{"compound": "fcc Rh Σ9 (114)[1-10] symmetrical tilt grain boundary with Sn impurity", "system": "one solute atom per 1.23 nm²", "method": "r²SCAN", "remark": "not checked against measurements; the host has moments that may be an artifact; the fracture surfaces are metastable", "free surface segregation energy E_seg (bulk Rh substitutional reference, most stable site on either fracture surface, exothermic negative) [eV]": -1.83}